Calculated properties

Formula  Space group  Case  Theory  Remark  Result
Heusler MnCo2Sb  Fm-3m  -  GGA-PBEsol  -  magnetization M 1.48 Bohr magnetons per atom
RbGeVCl6 (11-20) surface  P312, trigonal  6.5 Å film  GGA-PBEsol  -  largest local spin magnetic moment μ_spin 1.671 μB
AlB2-type TaB2  -  Au substituting for Ta (AuTa), 1 in 24  r²SCAN  -  a 3.093 Å; cell length c 3.335 Å; mean dopant-site bond length (CN = 12) 2.523 Å; volumetric strain based on volume per atom 0.988 %
Ti2CSb (11-20) surface  R-3m, rhombohedral  9.6 Å film  HSE  doubtful: it includes the strain energy of another functional's geometry  surface energy per unit area 1.71 J m⁻²